First-principles data

We ran HSE06 on r2SCAN+rVV10 geometries on TiO2 (structure type α-PbO2) with Ce-for-Ti substitution at a level of 2 Ce per 8 f.u. (one SQS supercell, lattice and ions fully relaxed) (remark: the same calculation in r2SCAN+rVV10 missed its lab check; the rutile cell is partly reconstructed; the α-PbO2-type cell is partly reconstructed; these methods wrongly put other TiO2 phases below rutile; the α-PbO2-type cell's phonons weren't tested) and found that its energy relative to the rutile phase is -105.5 meV per formula unit.

When the gas-phase reaction WFCl5 → WCl5 + F is calculated with PBE0-D3(BJ), the W-F distance to the leaving ligand in the reactant is 1.850 Å, the total Wiberg-Mayer bond order to the leaving ligand is 0.77, the relaxed force constant of the bond that breaks is 431 N/m, the Bader charge on the leaving ligand in the reactant is -0.59 e and the electronic dissociation energy to unrelaxed fragments is 455 kJ/mol.